DFT results

According to r2SCAN meta-GGA, Hf₄CrCN₄ (space group I4mm, tetragonal) has a formation energy from the elements of -1.63 eV/atom.

According to DFT (PBEsol), CoFe5 (space group Amm2) (+0.8% uniaxial strain along [100]) (remark: doubtful) has a mean atomic volume of 9.9 Å³ per atom.

At the r2SCAN meta-GGA level, Cr2InC (space group R3m) shows a second-order elastic constant C13 of 99.25 GPa, a second-order elastic constant C33 of 322.6 GPa, a second-order elastic constant C44 of 100.2 GPa, an isotropic Poisson ratio (VRH) of 0.246, a polycrystalline longitudinal elastic wave velocity vl of 6.469 km/s and a transverse wave speed cT in a polycrystalline solid of 3.753 km/s.

According to DFT (PBEsol), PtNi4 (space group I4/mmm) (spins alternating (100) planes) (remark: doubtful: a label or description may not fit the structure that was computed) has a mean atomic volume of 11.4 Å³ per atom.